Simulation summary

- SiO2 on the polar faces of 4H-SiC, Si atom (bonded to 4 C at 1.84 to 1.92 Å; bonded to the added C; 5.7 Å into the 4H-SiC from the interface at the Si face (0001) of 4H-SiC) at interstitial C (charge +2; 6.8 Å into the 4H-SiC from the interface at the Si face (0001) of 4H-SiC) in a stack: r2SCAN ΔSCF on HSE06 geometries (remark: atoms' shifts narrowly missed their lab check; one small model of the interface; the frozen core made Si's shifts 12% too large in test molecules) shift in the silicon 2p core-electron binding energy from its mean inside the pristine 4H-SiC 1.28 eV
- decomposition of N2H4* to NH2NH* + H* over Ir(111) in the presence of coadsorbed cyclopentadienyl (Cp) at 1.9 nm⁻², A = 1.61 nm²: optB88-vdW//rev-vdW-DF2 (remark: the same calculation in rev-vdW-DF2 missed its lab check on clean surfaces' barriers; the layer has a lower arrangement that the search missed; the clean surface's cell may differ in width) change in apparent activation energy relative to the clean surface, both measured from the gas phase 0.43 eV
- O-vacancy–F complex near the interface of HfO2 on SiO2 on Si(001), depth 0.1 Å into a-SiO2 above interface 1, the upper Si(001) face: DFT (r2SCAN) (remark: one site in one model; not checked against measurements) energy released on binding a free F atom, with the defect in charge state 0 both before and after 4.00 eV, dissociation energy to release a free F atom with the Fermi level at the VBM of Si (positive if bound) 4.63 eV, BE relative to gas-phase atomic F (EF = (EC + EV)/2 of Si, positive = favorable binding) 4.25 eV, binding energy Eb with respect to a free F atom (EF at the Si CBM, Eb > 0 if bound) 4.19 eV
- cubic BN (F-43m) doped with Si on 3.12% of the N sites (2.7×10²¹ cm⁻³), periodic doping, neutral charge state, lattice vectors held at pristine r2SCAN values, 3m symmetry at the dopant, SOC off: TASK on r2SCAN geometries (remark: not checked against measurements; another form is close in energy, and other methods may prefer it) shift on doping of the fourth-lowest level into which the valence band edge splits (majority spin) 1.726 eV, spectral weight of the fourth-lowest level into which the valence band edge splits (majority spin) 16 %
- IrO2 (P42/mnm), iron diffusing by the vacancy mechanism, Ir-site substitutional–vacancy pair, vacancy also on the Ir site: optB86b-vdW on r2SCAN geometries (remark: not checked against measurements) binding energy of the solute–vacancy pair (positive values mean binding) -0.02 eV
- amorphous SiO2 slab bearing 4.1 OH per square nanometer of surface, band of the Si-O stretch of OH bonded to Si (the lower in wavenumber of 2 such; one mode per cell) at the reacting site before the step O-H* + O-Hf(C5H5)(NMe2)2* → (O)2Hf(C5H5)(NMe2)* + HNMe2 (earlier: HfCp(NMe2)3 binds at O-H and loses NMe2 as HNMe2), simulation cell of 1.5 nm²: DFT (PBEsol) (remark: one small patch, and a learned potential made the glass) average interatomic distance in the bonds that stretch 1.646 Å
- the reaction ZrCpCl* → Zr(Cp)* + Cl* on Al-terminated D023-ZrAl3(110): rev-vdW-DF2 (remark: this method missed its lab check) activation energy (Ea) relative to the adsorbed reactant state 0.53 eV
- beta-Ga2O3 (C2/m), Fe_Ga–Ge_Ga pair, charge +1, spin 5/2, on the Ga site with 4 O at a mean 1.84 Å and the Ga site with 6 O at a mean 2.00 Å, about C1 symmetry, nucleus: Ga with 4 O at 1.83 to 1.86 Å, 3.28 Å from the atom with the most spin: r2SCAN on HSE06 geometries (remark: the isotropic part lacks core polarization; in a test radical the isotropic part was over 25% off the all-electron value) A_iso(⁶⁹Ga) 6.52 MHz, dipolar hyperfine coupling T(⁶⁹Ga) (A∥ = A_iso + 2T) 0.85 MHz
- amorphous Ga-Zn-O with Ga:Zn = 2:1, Ga atom (bonded to 4 O; 3.75 Å from the defect) at an O vacancy holding two H (charge 0; as two H on metals; the missing O was bonded to 2 Ga and 1 Zn; nearest metals Ga at 1.7 Å, Zn at 1.8 Å, Ga at 2.1 Å, Ga at 3.0 Å and Ga at 3.3 Å): LAK on r2SCAN geometries (remark: such values missed their lab check; a learned potential made the glass) ⁷¹Ga quadrupolar coupling constant C_Q 10.3 MHz
- Si, S_Si–H_i pair, charge 0, spin 1/2, about C3v symmetry, nucleus: Si with 1 S at 2.33 Å and 3 Si at 2.34 to 2.35 Å, with the most spin, mean of 3 alike: r2SCAN on HSE06 geometries (remark: the cell is far too small for this state; the isotropic part lacks core polarization) A_iso(²⁹Si) -37.4 MHz, ²⁹Si dipolar hyperfine coupling T (A∥ = a_iso + 2T) -8.23 MHz
- amorphous In-Zn-O with In:Zn = 1:1, O atom (bonded to 1 In and 2 Zn; 3.68 Å from the defect) at interstitial H (charge +1; as a hydroxyl; nearest metals Zn at 2.5 Å, Zn at 2.6 Å, Zn at 2.6 Å, In at 2.6 Å and In at 2.8 Å): DFT (r2SCAN) (remark: not checked against measurements; a learned potential made the glass; without the cell's charged background, about 0.2 eV higher per unit of positive charge; with the core hole its sign may differ) initial-state O 1s core-level binding energy shift relative to the O average in the defect-free film -0.05 eV, change in the atom's initial-state O 1s binding energy on introducing the defect -0.02 eV
- TaSi2 (P6222), Sn migration by the vacancy mechanism, on Si's site, paired with a vacancy of Si: RPBE on r2SCAN geometries (remark: not checked against measurements) binding energy of the solute–vacancy pair (positive values mean binding) 0.43 eV
- baddeleyite-type HfO2, F_O–Ti_Hf pair, charge 0, spin 1/2, on the O site with 3 Hf at a mean 2.08 Å, about C1 symmetry, nucleus: Hf with 7 O at 2.06 to 2.26 Å, 3.33 Å from the atom with the most spin: r2SCAN on HSE06 geometries Voronoi spin population of the atom 0.002 electrons
- amorphous In-Zn-O with In:Zn = 5:1, In atom (bonded to 5 O at 2.07 to 2.24 Å), pristine structure from quench run 4: LAK on r2SCAN geometries (remark: such values missed their lab check, which had only other elements; a learned potential made the glass) nuclear quadrupole interaction constant C_Q(¹¹⁵In) -207 MHz
- perovskite SrHfO3 with 1 Bi for Sr and 1 Na for Sr in 8 formula units, lowest arrangement found, stress-free, space group Pm, pseudocubic axes a ≤ b ≤ c, single domain at 0 K and fixed strain: DFT (LDA) (remark: the same calculation in r2SCAN+rVV10 missed its lab check; functionals give different space groups; the cell is polar, so this may be a frozen ferroelectric's response) lowest principal static k-value 34.7, middle eigenvalue of ε_static 42.7, ε_static (largest eigenvalue) 56.1
- hydroxylated α-Al2O3(0001), with 15.3 bridging OH per nm², reaction O-Si(SiCl3)Cl2* + H2O → O-Si(SiCl3)Cl(OH)* + HCl (co-reactant's ligand exchange; following O-H* + Si2Cl6 → O-Si(SiCl3)Cl2* + HCl; the grafted Si is bonded to one O and two OH of the surface; SiCl3 = trichlorosilyl), 1.37 nm² cell: r2SCAN+rVV10 top of the slab's occupied states referenced to vacuum before the step -7.02 eV, E_LUMO of the slab vs. vacuum (before the step) -2.03 eV, slab HOMO energy vs. vacuum after reaction (any gas-phase product removed) -6.54 eV, E_LUMO − E_vac of the slab after reaction, with any gaseous byproduct removed -1.68 eV